DFT results

* LaAmN2 [R-3m]: HSE calculated band-gap energy 0.00 eV
* Rb₃MnF₇ [P4/mbm]: HSE calculated band-gap energy 4.14 eV